Calculated properties

Compound; System; Method; Remark; Closest approach of the molecule's Cl to any surface Ir atom [Å]; Closest approach of the molecule's Hf to any surface Ir atom [Å]; h(Hf) of the precursor above the uppermost heavy atom of the unperturbed layer [Å]; sum of the Bader net atomic charges over the adsorbed molecule [e]
pristine Ir(111); "HfCl4 adsorbed on a full inhibitor layer of aniline (bound by aniline → aniline*; 1.3 per nm²), less one molecule per cell,, 1.59 nm² cell"; r2SCAN+rVV10; a better pose may have been missed; 2.45; 2.72; 0.2; -0.13